Computed values

[HSE] cubic Ca3SnTe4 [Pm-3m]: calculated minimum direct band gap = 0.69 eV, calculated band gap including spin-orbit coupling = 0.35 eV